Simulation summary

Au2SnF8 (P-1), holes / HSE06 + SOC (remark: The holes are so heavy that they may hop rather than move in bands, which the calculation assumes) / (S²σ/τ)_max at room temperature: 13 ×10¹⁰ W/(m K² s) / (S²σ/τ)_max at T = 600 K: 11 ×10¹⁰ W/(m K² s) / (S²σ/τ)_max at T = 900 K: 8.7 ×10¹⁰ W/(m K² s)
BaLa2(Te3O8)(TeO3)2 (C2/c) / r2SCAN / static ε_r: 20.5